Simulation summary

[SCAN] HfZrMoCo [P4mm], on the lattice of HfZrMoRh: magnetic moment = 0.10 μB/atom
[N12] InRh₂Fe [No. 123], -1.5% strain applied along the [100] axis: magnetic moment = 1.03 μB/atom